| Crystal | Case | Method | Result |
|---|---|---|---|
| gaseous SrO⁻ | doublet, anion of: strontium monoxide | ωB97X-D3(BJ) | energy of zero-point vibrations 0.038 eV; harmonic wavenumber (ω<sub>e</sub>) 620 cm^-1 |
| gaseous NbI2⁺ | triplet, cation of: niobium diiodide | ωB97X-D3(BJ) | energy of zero-point vibrations 0.040 eV |